crystal & space group & system & method & remark & result & expt. \\
\hline
KLiPdCl$_{6}$ & P312, No. 149 & -2.4% biaxial strain in the (11-20) plane & PBEsol & - & elastic strain energy 2.172 meV atom⁻¹; average in-plane stress (tensile positive) -0.549 GPa & - \\
K$_{2}$CdGeSe$_{4}$ & I$\bar{4}$, No. 82 & - & DD-RSH-CAM & - & calculated minimum direct energy gap 3.179 eV & - \\
Ta$_{2}$Ru$_{3}$IrAl$_{2}$ & P4mm, No. 99 & - & BEEF-vdW & - & D(E) averaged from about 0.2 eV below to about 0.2 eV above E$_{F}$ 0.554 states/eV per atom & - \\
barium diazide & Fddd, No. 70 & - & r2SCAN & - & ε$_{s}$ 6.3 & BaN6 (P21/m): static permittivity 7.7 \\
BaSrZnSi & R3m, No. 160 & on the lattice of BaSrZnAl & r2SCAN & - & D(E) averaged from about 0.2 eV below to about 0.2 eV above E$_{F}$ 0.425 states/eV per atom; avg. Fermi velocity v$_{F}$ 2.378 10⁵ m/s & - \\
As$_{4}$O$_{2}$Se$_{3}$S & P1, No. 1 & - & PBEsol+D3(BJ) & doubtful: the cell and its end members may not have kept one structure & mixing energy relative to As$_{2}$OS$_{2}$ and As$_{2}$OSe$_{2}$ in the P1 structure 0.009 meV atom⁻¹ & - \\
HfVW2 & Cmmm & on the lattice of NbVW2 & PBEsol & - & λ$_{ep}$ 0.719; electron mean free path at 300 K 5.324 nm & - \\
Zn2Cd3SSe4 & Imm2 & - & PBEsol & - & reciprocal of the direction-averaged inverse hole effective mass 0.200 m0; arithmetic mean of the Voigt and Reuss shear moduli 20.22 GPa; E$_{VRH}$ 54.36 GPa; polycrystalline Poisson's ratio ν (Hill average) 0.344; longitudinal sound velocity v$_{l}$ (polycrystalline) 3.966 km s⁻¹ & - \\